First-principles data

| Formula | Space group | Functional | Result |
|---|---|---|---|
| Rb2NaTiCl6 | C2/m | r2SCAN+U+rVV10 | net magnetization 0.0 Bohr magnetons per atom |
| KAuZrTe3 | P2_1/m | r2SCAN+rVV10 shifted to the HSE06 gap | calculated blueshift of the absorption onset from the bandgap 0.46 eV; direct optical absorption onset E_onset at 10 μm⁻¹ 1.55 eV; optical absorption coefficient for vertical transitions at a wavelength of 589 nm 13 per μm; maximum theoretical PV efficiency for a 0.5-micrometer-thick absorber (direct absorption only) 8.1 % |
| Ni(VO)2(PO4)2 | P2_1/c | r2SCAN+U | ∂E_g/∂p -21.2 meV/GPa; calculated bandgap volume deformation potential α_V 2.19 eV; calculated direct-gap volume deformation potential a_V 2.14 eV; relative change in magnetic moment per unit volumetric strain, (dM/M)/(dV/V) 0.15; hydrostatic bulk modulus 103 GPa |
| Ra5Po4S | Immm | r2SCAN+rVV10 | ΔH_f -1.8 eV/atom |
| Ti6MnFe | I4/mmm | r2SCAN meta-GGA | relative change in magnetic moment per unit volumetric strain, (dM/M)/(dV/V) 4.37; hydrostatic bulk modulus 130 GPa |
| CsAu2F7 | C2/c | r2SCAN meta-GGA | D_calc 5.80 g/cm³ |
| La2Cu3InGa4 | P-4m2 | r2SCAN meta-GGA | magnitude of the In quadrupole coupling constant 138 MHz; position of the highest-frequency peak in the indium NQR spectrum 23.0 MHz |
| Nb2Co12P7 | P-6 | r2SCAN meta-GGA | magnetic polarization J 0.49 T; electron spin polarisation at ε_F 3 % |
| Ca3LaCr2Ti2O12 | P1 | r2SCAN+U | hole effective mass m_h* at 9° to the [1−10] axis 1.1 m_0; hole effective mass m_h* at 9° from [001] 1.6 m_0 |
| Tutton salt Tl2Mg(SO4)2·6H2O | - | r2SCAN meta-GGA | m_h* (19° from c*) 5.1 m_0; hole effective mass along b 7.9 m_0; effective mass of holes at 19° to the a-axis 7.9 m_0 |
| LaSc3Co | Pm-3m | r2SCAN meta-GGA | principal EFG component V_zz at the La site 0.00 ×10²¹ V/m²; principal EFG component V_zz at the Sc site -6.23 ×10²¹ V/m²; asymmetry parameter of the electric field gradient at Sc 0.00; magnitude of the Sc quadrupole coupling constant 33.2 MHz; position of the highest-frequency peak in the scandium NQR spectrum 7.11 MHz; principal EFG component V_zz at the Co site 0.00 ×10²¹ V/m² |
| ScRuPtSn | I-4m2 | r2SCAN meta-GGA | bulk elastic modulus 177 GPa |
| Hf3TiSn2C2 | P3m1 | r2SCAN meta-GGA | DOS-weighted average of E − E_F over occupied Sn 5p states -3.43 eV; occupation n_2p per C atom 3.3; DOS-weighted average of E − E_F over occupied C 2p states -3.88 eV |
| Cs2RbYCl6 | Pmmn | r2SCAN+rVV10 | magnitude of the Rb quadrupole coupling constant 9.06 MHz; position of the highest-frequency peak in the rubidium NQR spectrum 5.09 MHz; principal EFG component V_zz at the Y site -0.27 ×10²¹ V/m²; asymmetry parameter of the electric field gradient at Y 0.68 |
| AsPS3 | Ima2 | r2SCAN+rVV10 | hole effective mass along b 0.32 m_0; hole effective mass along the c axis 5.9 m_0; effective mass of holes in the a direction 21 m_0 |
| V6AlSn | Pm-3 | r2SCAN meta-GGA | occupation n_3d per V atom 4.0; DOS-weighted average of E − E_F over occupied V 3d states -1.45 eV; occupation n_3p per Al atom 2.7; DOS-weighted average of E − E_F over occupied Al 3p states -2.53 eV; occupation n_5s per Sn atom 1.3; DOS-weighted average of E − E_F over occupied Sn 5s states -8.66 eV |
| Ti3Zn2 | I4/mmm | r2SCAN meta-GGA | reflectance (λ = 450 nm) 49 %; reflectance (λ = 550 nm) 56 %; reflectance (λ = 633 nm) 57 %; reflectance (λ = 650 nm) 57 % |
| RbNaPtH6 | P312 | r2SCAN + SOC | r2SCAN band gap with spin-orbit coupling 4.20 eV |
| HfPt6In | P4/mmm | r2SCAN meta-GGA | absorptive part ε_2 of the interband dielectric function averaged from 800 to 2500 nm 25 |
| Ti6FeS2 | P-62m | r2SCAN meta-GGA | Drude plasma energy ħΩ_p 3.01 eV; rms band velocity at the Fermi level 2.75 ×10⁵ m/s; ρ·λ 15.8 ×10⁻¹⁶ Ω m²; lowest plasma frequency ω_p 2.01 eV; maximum plasma energy ħω_p 4.37 eV; figure of merit ρλ along the optimal transport axis 7.54 ×10⁻¹⁶ Ω m² |
| TlTmGeCl6 | P312 | r2SCAN+rVV10 | m_e* (∥ ab) 1.9 m_0; electron effective mass along the c axis 1.1 m_0 |
| Zr2CoPt9 | P4/mmm | r2SCAN meta-GGA | 4d-projected local density of states at the Fermi level per eV per zirconium atom 0.20; 3d-projected local density of states at the Fermi level per eV per cobalt atom 0.49; 5d-projected local density of states at the Fermi level per eV per platinum atom 0.61 |
| BaCaBiH | P4/nmm | r2SCAN+rVV10 | distance between the nearest barium and hydrogen atoms 2.73 Å; distance between the nearest calcium and bismuth atoms 3.18 Å |
| Cr5Mn6Al | Cmmm | r2SCAN + SOC | spin magnetisation 0.50 T |
| TlEuMnS3 | P21/m | r2SCAN meta-GGA | ΔH_f -1.3 eV/atom |
| HfZrPt | Fmmm | r2SCAN meta-GGA | net magnetization 0.0 Bohr magnetons per atom |
| MoSi2-type TaNi2 | - | r2SCAN meta-GGA | DOS(E_F) 0.39 per eV per atom |
| C14H20ClIrN2S | P-1 | r2SCAN+rVV10 | magnitude of the Cl quadrupole coupling constant 24.5 MHz; position of the highest-frequency peak in the chlorine NQR spectrum 12.3 MHz |
| Mn2CoAl3 | P4/mmm | r2SCAN meta-GGA | ΔH_f -0.4 eV/atom |
| C16H13BrO2S | P-1 | r2SCAN+rVV10 | convex hull distance ΔE_hull 220 meV per atom; cohesive energy per atom 5.05 eV/atom; D_calc 1.76 g/cm³ |
| Fe4OF7 | Cmc2_1 | r2SCAN+U | magnetic moment on the oxygen atom 0.12 Bohr magnetons |
| Na3Sc2USe6 | C2/m | r2SCAN meta-GGA | convex hull distance ΔE_hull 13 meV per atom; cohesive energy per atom 4.41 eV/atom; D_calc 4.93 g/cm³; formation energy with SOC -1.742 eV/atom |